DFT results

Crystal; System; Functional; Remark; Result
a-SiO2 slab with 4.1 surface OH per nm²; reaction O-H* + Si2H6 → O-SiH3* + SiH4, supercell area of 1.45 nm²; rev-vdW-DF2//r2SCAN+rVV10; "r2SCAN+rVV10 missed its lab check on barriers; a higher saddle may lie on the way; an unconfirmed saddle; one patch of a glass that a learned potential made; the slab has a lower form"; "reaction barrier from the adsorbed state 1.82 eV; TS energy relative to separated reactants 1.31 eV"
clean Si(001)-2×1; "reaction Si2H6(g) → Si2H5* + H* (dissociative adsorption; Si2H5 goes to the P atom and H to the Si atom) at the two atoms of one dimer (bare Si and bare P), 2.36 nm² cell"; r2SCAN+rVV10; this method missed its lab check on barriers; "energy barrier measured from the adsorbed state 0.55 eV; transition state energy with respect to the isolated reactants -0.01 eV; reverse barrier height Eb,rev 1.61 eV; energetic span δE, max(Ej − Ei) with state j after state i 0.55 eV"
β-Si3N4(0001) with 6.0 OH and 6.0 NH per nm²; reaction O-H* + SiMe3(NMe2) → O-SiMe3* + HNMe2 (first ligand exchange), 1.50 nm² cell; RPBE//r2SCAN+rVV10; r2SCAN+rVV10 missed its lab check on barriers; "energy barrier measured from the adsorbed state 1.29 eV; transition state energy with respect to the isolated reactants 1.25 eV; reverse barrier from the adsorbed products 2.01 eV; ΔE‡_overall, largest rise from any state to a subsequent one, desorption step included 1.29 eV"
clean GaN(0001) with N adatoms, strained by +3.0% in its plane; reaction 2 N (adatoms) → N2(g) (desorption of a group V dimer) at two adatoms in neighbouring hollows (bare N and bare N), not counting the cost of moving one adatom there from the 2×2 pattern, 1.11 nm² cell; RPBE//r2SCAN+rVV10; "not checked against measurements; a spin crossing wasn't calculated; the surface rearranged as it relaxed"; barrier height 2.43 eV